DFT results

formula	theory	formation energy [eV per atom]
chalcopyrite MgSiAs<sub>2</sub>	MS-B86bl	-0.34